First-principles data

Formula & Space group & Case & Functional & Result \\
\hline
CuIrGeS4 & Imma & silicon atom occupying a germanium lattice site, 1 out of 4 & HSE & calculated widest gap near the Fermi level 1.602 eV; calculated gap between filled and empty levels 1.602 eV \\
(001)-oriented Nb6Mo5Rh surface & Immm & 6.8 Å thin film & GGA-PBEsol & surface energy 3.13 J/m² \\